DFT results

We ran RPBE on rescaled rev-vdW-DF2 geometries on a single C_Si defect 4.4 Å beneath the Si-terminated t-WSi2(112) surface (remark: the same calculation in rev-vdW-DF2 missed its lab check on pure metals) and found that its formation energy of substitutional C at the Si site with respect to CH4(g) − 2 H2(g) and Si(s) is 4.85 eV. When one nickel atom replacing silicon 2.1 Å into CsCl-type RuSi from the (110) facet terminated by ruthenium and silicon is calculated with r2SCAN+rVV10 on rescaled rev-vdW-DF2 geometries (remark: the same calculation in rev-vdW-DF2 missed its lab check on pure metals), the E_f(Ni_Si) referenced to solid Si and FM bulk Ni is 1.44 eV and the E_seg (vs. equivalent site 4.2 Å deep, negative when this site is preferred) is -0.03 eV.